Simulation summary

gaseous C6F5, name: pentafluorophenyl radical by PBE0-D3(BJ)//ωB97X-D3(BJ) (remark: this method's mean absolute error is over its lab check's limit) → AEA 3.00 eV
gaseous TeO2Cl, name: chlorodioxotellurium by r2SCAN-D4//ωB97X-D3(BJ) (remark: this method's mean absolute error is over its lab check's limit) → AEA 4.31 eV
gaseous BMeBr2, name: dibromo(methyl)borane by PBE0-D3(BJ)//ωB97X-D3(BJ) (remark: not checked against measurements) → AEA 0.44 eV, vertical electron detachment energy of the anion 1.50 eV
gaseous ZnMe(NCMe), name: (acetonitrile)(methyl)zinc by ωB97M-V//ωB97X-D3(BJ) (remark: not checked against measurements) → AEA to a weakly bound anionic complex of fragments 1.08 eV
gaseous LaCl2(NH3), name: amminedichlorolanthanum by ωB97M-V//ωB97X-D3(BJ) (remark: not checked against measurements) → AEA 0.88 eV
gaseous CHF2I, name: difluoroiodomethane by B2GP-PLYP-D3(BJ)//ωB97X-D3(BJ) (remark: not checked against measurements) → AEA to a weakly bound anionic complex of fragments 1.20 eV
gaseous CHF2O, name: difluoromethoxy radical by r2SCAN-D4//ωB97X-D3(BJ) (remark: this method's mean absolute error is over its lab check's limit) → AEA 3.62 eV
gaseous Y(SH), name: (sulfanyl)yttrium by B2GP-PLYP-D3(BJ)//ωB97X-D3(BJ) (remark: not checked against measurements; spin-contaminated) → AEA 0.41 eV, vertical electron detachment energy of the anion 0.43 eV
gaseous CuCp(C2H4), name: (cyclopentadienyl)(ethylene)copper by B2GP-PLYP-D3(BJ)//ωB97X-D3(BJ) (remark: not checked against measurements; the ion is at best metastable; a dipole-bound anion wouldn't show in this basis) → adiabatic electron affinity (rearranged anion) -0.32 eV
gaseous Hf(OiPr)4, name: tetraisopropoxohafnium by r2SCAN-D4//ωB97X-D3(BJ) (remark: not checked against measurements; the ion is at best metastable) → AEA -0.56 eV, vertical electron detachment energy of the anion 1.59 eV
gaseous CuCl(CNMe), name: chloro(methyl isocyanide)copper by r2SCAN-D4//ωB97X-D3(BJ) (remark: not checked against measurements) → AEA 0.63 eV, vertical electron detachment energy of the anion 1.31 eV
gaseous (CH3)3CNCHCHN by ωB97M-V//ωB97X-D3(BJ) (remark: not checked against measurements) → AEA 1.00 eV